Computed values

formula, space group, theory, result
UAc₂CeO₈, "P2/m, monoclinic", DFT-r2SCAN, hole effective mass along a direction 12° from [10−1] 0.78 m_e; hole effective mass along the b axis 2.2 m_e; hole effective mass at 21° from the normal to the bc plane 2.4 m_e
GdCsSeS, "P-6m2, hexagonal", r²SCAN+rVV10, m* of holes parallel to the (001) plane 0.79 m_e
C₅H₁₂N₂S, "C2/c, monoclinic", r²SCAN+rVV10, hole effective mass along the b axis 1.0 m_e; hole effective mass along a direction 4° from [101] 1.5 m_e; hole effective mass at 25 degrees from the crystallographic a direction 8.9 m_e
MoSc₃Na₄O₈, "R-3m, rhombohedral", r²SCAN+U, m* of holes parallel to the (001) plane 2.3 m_e; effective mass of holes in the c direction 5.0 m_e
InLiAs, "P-3m1, trigonal", DFT-r2SCAN, m* of holes parallel to the (001) plane 0.94 m_e; effective mass of holes in the c direction 0.057 m_e
Al₂SrGe₂O₈, "C2/c, monoclinic", DFT-r2SCAN, effective hole mass m_h parallel to [10−1] 4.3 m_e; hole effective mass along the b axis 15 m_e; hole effective mass along a direction 25° from [101] 21 m_e
kappa-AlF₃, -, DFT-r2SCAN, m* of holes parallel to the (001) plane 7.6 m_e; effective mass of holes in the c direction 1.8 m_e
FrGaSeS, P-1, r²SCAN+rVV10, hole mass m_h at 8° off the b-axis 0.99 m_e; hole effective mass at 11 degrees from the crystallographic a direction 2.7 m_e; hole effective mass at 7° from the normal to the ab plane 5.1 m_e